{"compound": "a-Ta₂O₅ (4.7 OH/nm²)", "system": "surface Ta atom (bonded to 5 O, and to O of the adsorbate; 3.8 Å below the adsorbate-free surface's top heavy atom) beside intact adsorbed MeOH, coverage 0.79 per nm²", "method": "r2SCAN+rVV10", "remark": "one small patch, and a learned potential made the glass; the surface is metastable, as it has a lower form", "shortest Ta–O bond length [Å]": 1.86, "maximum bond distance r_max(Ta–O) [Å]": 2.00, "Ta–O bond length to the adsorbate [Å]": 2.32}